| Crystal | Symmetry | Case | Functional | Remark | Lowest thermodynamically stable charge state [e] |
|---|---|---|---|---|---|
| Pb₂ZrTiO₆ (lead zirconate titanate 50/50) | R3m, No. 160 | point defect H_{O}, occupying the 9b position, with site-to-neighbor distances to 1 Ti and 1 Zr averaging 2.05 Å | HSE06 | the carriers may be the host's own; a charge may not be stable; this method missed its lab check | -1 |
| scandium aluminum nitride ScAl₇N₈ | Cm, No. 8 | point defect Ru_{Al}, atomically ordered alloy, substitution at the 2a Wyckoff site, 4 neighbouring N atoms, average site–N distance 1.91 Å | HSE06 | a charge may not be stable | -3 |
| 3C-carborundum | - | point defect Pᵢ | DD-RSH-CAM | a lower state may be missing; a charge may not be stable; this method missed its lab check | -1 |
| PbZrO3 | Pbam | Y on Pb's site, on the 4h site with 8 O neighbours at a mean 2.73 Å | r2SCAN with HSE06 band edges | a further charge may be stable; this method missed its lab check | -1 |
| 3R-MoS2 | R3m | As on Mo's site | HSE06 | a charge may not be stable; this method missed its lab check | -2 |
| HfSiO₄ (hafnium(IV) silicate) | I4₁/amd, No. 141 | point defect Mo_{Si} | HSE06 | a further charge may be stable; the carriers may be the host's own; a charge may not be stable | -4 |
| MgO (magnesium monoxide) | - | point defect Rh_{Mg} | r2SCAN with HSE06 band edges | - | -1 |
| wurtzite BeO | P63mc | interstitial Ni | r2SCAN with HSE06 band edges | a lower state may be missing; a further charge may be stable | -2 |
| quartz (silicon(IV) oxide) | P3₂21, No. 154 | point defect Fᵢ | r2SCAN with HSE06 band edges | a lower state may be missing | -1 |
| gallium aluminum nitride GaAl₇N₈ | Cm, No. 8 | point defect Zr_{Al}, chemically ordered alloy, 4b site, 4 N neighbors, mean bond length 1.89 Å | HSE06 | a charge may not be stable; a lower state may be missing; a further charge may be stable; this method missed its lab check | -2 |
| β-trisilicon tetranitride | P6₃/m, No. 176 | point defect In_{Si} | r2SCAN with HSE06 band edges | the carriers may be the host's own; a charge may not be stable; a further charge may be stable; this method missed its lab check | -3 |
| C-type yttrium sesquioxide | - | point defect La_{Y}, 8a site, CN = 6 (O), d_avg = 2.28 Å | r2SCAN with HSE06 band edges | the carriers may be the host's own; a charge may not be stable | -1 |